Simulation summary

According to HSE06 on r²SCAN geometries, an O atom (bonded to 2 Ga and 2 Zn; 3.32 Å from the defect) at an O vacancy (charge 0; the missing O was bonded to 1 In, 1 Ga and 2 Zn; nearest metals Ga at 1.6 Å, Zn at 1.7 Å, In at 2.4 Å, Zn at 2.6 Å and Zn at 3.3 Å) in amorphous In-Ga-Zn oxide (In:Ga:Zn = 1:1:4) (remark: such values missed their lab check; a learned potential made the glass) has a ¹⁷O quadrupole coupling C_Q (eQV_zz/h) of 4.34 MHz.

According to DFT (r2SCAN), an O atom (bonded to 2 In and 1 Ga; to 3 In and 1 Ga without the defect; 1.68 Å from the defect) at interstitial H (charge -1; as a hydroxyl; nearest metals Ga at 2.5 Å, In at 2.6 Å, In at 2.7 Å, Ga at 2.8 Å and In at 3.1 Å) in amorphous In-Ga-Zn-O (In:Ga:Zn = 4:1:1) (remark: such values missed their lab check; a learned potential made the glass; metals trap two of the electrons, and in HSE06 such forms are almost never as stable as charge +1; includes a lasting rearrangement of the glass) has a ¹⁷O quadrupole coupling C_Q (eQV_zz/h) of 2.02 MHz and a ηQ of 0.89.

According to DFT (r2SCAN), an O atom (bonded to 1 In and 3 Zn; 3.50 Å from the defect) at an O vacancy (charge 0; the missing O was bonded to 2 In and 2 Zn; nearest metals Zn at 1.6 Å, In at 2.0 Å, Zn at 2.2 Å, In at 2.6 Å and Zn at 2.7 Å) in non-crystalline In-Zn oxide of metal composition In:Zn = 1:3 (remark: such values missed their lab check; a learned potential made the glass; it may ionize in a larger cell) has a ¹⁷O quadrupole coupling C_Q (eQV_zz/h) of -2.59 MHz and a ηQ of 0.78.

At the DFT (r2SCAN) level, an O atom (bonded to 2 In and 2 Zn; 3.98 Å from the defect) at interstitial H (charge -1; as H on metal; nearest metals In at 1.9 Å, In at 2.1 Å, In at 2.8 Å, In at 2.8 Å and Zn at 2.9 Å) in amorphous InGaZnO₄ with a low mass density of 4.75 g cm⁻³ (remark: such values missed their lab check; a learned potential made the glass; the structure isn't a minimum in HSE06; usually not the lowest form at this charge) shows a ¹⁷O quadrupole coupling C_Q (eQV_zz/h) of 2.81 MHz and a ηQ of 0.41.